Computed values

According to r2SCAN+rVV10, SiH2Cl2 adsorbed on the bare (0001) facet of Ti (coverage 0.84 per nm², reacted: split into SiH (on Ti), H (on Ti) and 2 × Cl (on Ti), 1 Si-H and 2 Si-Cl bonds opened) (remark: the slab's magnetism is unchecked; the slab's magnetism is probably much exaggerated) has a work function change on adsorption of 0.22 eV and a magnitude of the adsorbate's Hirshfeld spin moment of 0.18 μB.